When Al-site As in wurtzite AlN (space group P6<sub>3</sub>mc) (charge +2) is calculated with r2SCAN meta-GGA, the separation between the arsenic atom and each of its 4 nearest nitrogen atoms is 1.82 Å and the longitudinal force constant Φ<sub>L</sub>(As–N) for the 4 N atoms nearest to As is 14.1 eV/Å². When As on B's site in BN (space group F-43m) (charge +2) is calculated with r2SCAN meta-GGA, the separation between the arsenic atom and each of its 4 nearest nitrogen atoms is 1.74 Å and the longitudinal force constant Φ<sub>L</sub>(As–N) for the 4 N atoms nearest to As is 26.9 eV/Å².